Crystal & System & Functional & Remark & Energy relative to AbA BaB stacking [meV per unit cell] & Interlayer spacing between the facing atomic planes [Å] \\
\hline
bilayer of H-MoSTe (S-Mo-Te from the bottom) on H-MoSTe (Te-Mo-S from the bottom) with its upper layer shifted 1/6 of the cell's long diagonal from AbA AcA stacking & sites lettered from the bottom, anions in capitals, AbA BaB is at 1/3 & r2SCAN+rVV10 & not checked against measurements & 45.46 & 3.376 \\